When NbCu<sub>2</sub> intermetallic [P6/mmm] is calculated with GGA-PBEsol, the bulk modulus B is 185 GPa.